DFT (PBEsol) predicts that diffusive transport of fluorine along the Σ5[001](210) symmetric tilt GB in tungsten (bcc) (remark: the same calculation in r2SCAN missed its lab check) has an interstitial F migration energy along [001] of 0.58 eV and an interstitial F migration energy along [1-20] of 2.06 eV.
RPBE gives interfacial diffusion of F at the Ir(111)/TaN(0001) coincidence interface with Ta-terminated WC-type TaN (16:13 heterointerface supercell, azimuthal angle 13.9°, misfit strain of 2.7% and 2.7% accommodated in TaN) (remark: the same calculation in r2SCAN missed its lab check; an idealized interface) an interstitial F migration energy along [-101] of 3.46 eV and an interstitial F migration energy along [1-21] of 3.46 eV.